Simulation summary

Formula  Space group  System  Functional  Remark  Result
monoclinic ZrO2  P21/c  interstitial W  r²SCAN  -  Bader charge of the W atom in charge state -1 0.87 e; Bader charge of the W atom in charge state -2 0.61 e
TaN  No. 189  Re interstitial migration  r²SCAN  not checked against measurements; may not be converged with the cell's size  solution energy at the highest saddle point, relative to bulk Re 11.89 eV
amorphous oxide of Ga and Zn in the atomic ratio 2:1  -  O atom (neighbours Ga at 1.93 Å (which has 4 O), Ga at 2.01 Å (4 O), Zn at 2.10 Å (4 O), Zn at 2.12 Å (4 O); 2.54 Å from the defect) at an O vacancy (charge +2; the missing O was bonded to 2 Ga and 1 Zn; nearest metals Ga at 2.0 Å, Ga at 2.4 Å, Zn at 2.9 Å, Ga at 3.0 Å and Zn at 3.7 Å)  r²SCAN with a full core hole  such values missed their lab check; a learned potential made the glass; includes a lasting rearrangement of the glass  O K-edge absorption onset shift relative to the same atom without the defect 0.29 eV; defect-induced shift of the same atom's O K-edge absorption centroid -0.29 eV
amorphous AlOF  -  ligand transfer F* + SiHCl(CH3)2 → H* + SiFCl(CH3)2, which hands H to a top Al atom (originally bonded to 4 F and 2 O), simulation cell with a 1.39 nm² cross-section parallel to the surface  transition-state theory on HSE06-D3(BJ)//r²SCAN+rVV10  r2SCAN+rVV10 missed its lab check on barriers; a lower path may exist; one site of one small amorphous model; the barrier may be largely the molecule's release from another site; the starting site has a lower form  log10 of the rate in s⁻¹ at which a free site reacts over the barrier with the gas at 1 Torr, 150 °C -12.1; log10 of the rate in s⁻¹ at which a free site reacts over the barrier with the gas at 1 Torr, 250 °C -9.8; log10 of the rate in s⁻¹ at which a free site reacts over the barrier with the gas at 1 Torr, 350 °C -8.3; log10 of the first-order rate constant in s⁻¹ for reaction of the adsorbed reactant at 150 °C -10.2; log10 of the first-order rate constant in s⁻¹ for reaction of the adsorbed reactant at 250 °C -6.1; log10 of the first-order rate constant in s⁻¹ for reaction of the adsorbed reactant at 350 °C -3.3
Ni at the (11-21)[1-100] symmetric tilt grain boundary in hcp Ru  -  substituting for Ru, 4.77 solute atoms per nm²  r²SCAN  -  minimum Ni-Ru internuclear distance 2.47 Å; Bader partial charge on the Ni solute 0.03 e; additional expansion perpendicular to the boundary plane vs. the clean boundary -0.09 Å
Ni  Fm-3m  in tension along [100], other stresses relaxed  GGA-PBEsol  past the first instability in PBEsol  d(Ni–Ni) (most elongated Ni–Ni bond, tensile strain ε = 30%) 2.780 Å; d(Ni–Ni) (most elongated Ni–Ni bond, tensile strain ε = 32.5%) 2.813 Å; d(Ni–Ni) (most elongated Ni–Ni bond, tensile strain ε = 35%) 2.847 Å; d(Ni–Ni) (most elongated Ni–Ni bond, tensile strain ε = 37.5%) 2.881 Å; d(Ni–Ni) (most elongated Ni–Ni bond, tensile strain ε = 40%) 2.915 Å; d(Ni–Ni) (most elongated Ni–Ni bond, tensile strain ε = 42.5%) 2.950 Å
F_O in amorphous In-Zn oxide (In:Zn = 1:3)  -  at an O site with original Zn–O bonds of 1.99 and 2.02 Å and In–O bonds of 2.13 and 2.30 Å  r²SCAN  a learned potential made the glass; not checked against measurements; one site in one model; includes a lasting rearrangement of the glass  energy of reaction of ½F$_2$ with the oxygen vacancy of charge 0 to give a filled site of charge +1 (Fermi level at the bottom of the conduction band, negative if energetically favourable) -5.12 eV; energy of reaction of ½F$_2$ with the oxygen vacancy of charge +2 to give a filled site of charge +1 (Fermi level at the bottom of the conduction band, negative if energetically favourable) -4.45 eV
a single Zr adatom at a close-packed step of V(110)  -  -  transition-state theory on PBEsol  the same calculation in r2SCAN+rVV10 missed its lab check on barriers; the prefactor is assumed, and may be tenfold off  push-out rate per path for descending the step at 25 °C 2.4e+06 s⁻¹; push-out rate per path for descending the step at 100 °C 3.7e+07 s⁻¹; push-out rate per path for descending the step at 250 °C 8.5e+08 s⁻¹; push-out rate per path for descending the step at 400 °C 4.8e+09 s⁻¹